r²SCAN+rVV10 predicts that the bismuth zinc iron telluride Bi2ZnFeTe5 (space group P2/m) has a density of 6.78 g/cm³, an energy above competing phases of 59 meV/atom and a cohesive energy of 2.92 eV/atom.